Within r²SCAN+rVV10, AgSnSb$_2$Te$_4$ (space group P2/m) is found to have a reflectance at 450 nm of 78 %, a reflectance at 550 nm of 75 %, a reflectance at 633 nm of 73 % and a reflectance at 650 nm of 72 %.
Within r²SCAN, La$_2$RhPt$_9$ (space group Cmmm) is found to have a reflectance at 450 nm of 59 %, a reflectance at 550 nm of 63 %, a reflectance at 633 nm of 63 % and a reflectance at 650 nm of 63 %.